binary-encounter-Bethe (BEB) theory on Hartree-Fock orbitals with an ωB97M-V threshold gives gaseous PtF2 (name: platinum difluoride) (remark: not checked against measurements; Hartree-Fock's electronic state may differ from DFT's) a total electron-impact ionization cross section Q_ion(100 eV) of 6.41 Å², a total electron-impact ionization cross section Q_ion(200 eV) of 5.80 Å², a total electron-impact ionization cross section Q_ion(500 eV) of 3.80 Å² and a total electron-impact ionization cross section Q_ion(1000 eV) of 2.41 Å².